## CaAgSeBr (R-3m), on the lattice of CaAgSeI
r²SCAN-L results
calculated band gap: 1.92 eV